Ba2SrCl6 in Immm was studied in DFT-r2SCAN, where its heat of formation equals -2.91 eV per atom.
Within DFT-HSE06, Si substituting for Ti in TiCr2 in Fd-3m (1 in 8) is found to have a DOS near EF (about ±0.4 eV) of 0.412 states/eV per atom.
A (110) slab of Cu₃NiSc₄ in P4/mmm (4.5 Å thick) was studied in DFT-PBEsol, where its DOS near EF (about ±0.2 eV) equals 1.024 states/eV per atom.
Within PBEsol+DMFT, HfZr2NbN4 in P2/m is found to have a maximum PM-phase persistent d-shell moment of 0.169 μ_B and a maximum equal-time d-shell moment of 1.618 μ_B.